Simulation summary

r2SCAN+rVV10 gives Nd2Te5 in Cmcm a density of 7.08 g/cm³, an energy above competing phases of 1 meV/atom and a states at Fermi level of 0.16 per eV per atom.
DFT (r2SCAN) gives half-Heusler titanium cobalt antimonide a density of 7.57 g/cm³, an energy above competing phases of -277 meV/atom and a cohesive energy of 4.62 eV/atom.
DFT (r2SCAN) predicts that Sc3CdC2 in P6_3/mmc has a density of 4.37 g/cm³, an energy above competing phases of 12 meV/atom, a cohesive energy of 5.27 eV/atom and a states at Fermi level of 0.31 per eV per atom.
DFT (r2SCAN) predicts that fluorite-type cobalt disilicide has a density of 5.10 g/cm³, an energy above competing phases of -81 meV/atom, a cohesive energy of 5.08 eV/atom and a states at Fermi level of 0.32 per eV per atom. As measured, CoSi2 (Fm-3m) has a density of 4.94 g/cm³ (fluorite, pycnometry) and a cohesive energy of 341.1 kcal/mol (latent heat of sublimation).